First-principles data

Within r²SCAN, intermetallic Hf6CrIn2 in P-62m is found to have a Cr-site μ_spin magnitude (incl. SOC) of 2.42 Bohr magnetons.
Na2MnNpCl8 in P2/m was studied in r2SCAN+U, where its Mn-site μ_spin magnitude (incl. SOC) equals 4.41 Bohr magnetons, its Np-site μ_spin magnitude (incl. SOC) equals 2.74 Bohr magnetons and its net spin magnetic moment including spin–orbit interaction equals 7.87 μB per formula unit.
potassium thallium technetium bromide (KTlTcBr6) in P-31c was studied in r2SCAN+rVV10, where its Tc-site μ_spin magnitude (incl. SOC) equals 2.18 Bohr magnetons.
Within r²SCAN, thallium ruthenium osmium oxide (TlRuOsO6) in Ima2 is found to have a Ru-site μ_spin magnitude (incl. SOC) of 1.05 Bohr magnetons and an Os-site μ_spin magnitude (incl. SOC) of 0.48 Bohr magnetons.
Within r²SCAN, intermetallic CoPd6Au in P4/mmm is found to have a Co-site μ_spin magnitude (incl. SOC) of 2.34 Bohr magnetons and a net spin magnetic moment including spin–orbit interaction of 3.77 μB per formula unit.
AlB2-type ytterbium diboride was studied in r²SCAN, where its Yb-site μ_spin magnitude (incl. SOC) equals 0.20 Bohr magnetons.
Na3SrEu2Sb3 in Amm2 was studied in r2SCAN+rVV10, where its Eu-site μ_spin magnitude (incl. SOC) equals 6.91 Bohr magnetons and its net spin magnetic moment including spin–orbit interaction equals 13.95 μB per formula unit.
Within r2SCAN+U, Pb2MnO4 in P-421c is found to have a Mn-site μ_spin magnitude (incl. SOC) of 2.61 Bohr magnetons.
YSc2ZrSb2 in I4mm was studied in r²SCAN, where its Sc-site μ_spin magnitude (incl. SOC) equals 0.42 Bohr magnetons and its net spin magnetic moment including spin–orbit interaction equals 1.45 μB per formula unit.
Within r²SCAN, intermetallic CoAu4Zn5 in P4/mmm is found to have a Co-site μ_spin magnitude (incl. SOC) of 1.64 Bohr magnetons.
barium lead neptunium oxide (Ba2PbNpO6) in C2/m was studied in r2SCAN+U, where its Np-site μ_spin magnitude (incl. SOC) equals 1.02 Bohr magnetons.
Within r²SCAN, NaRa3PdO6 in R-3c is found to have a Pd-site μ_spin magnitude (incl. SOC) of 0.24 Bohr magnetons and a net spin magnetic moment including spin–orbit interaction of 0.95 μB per formula unit.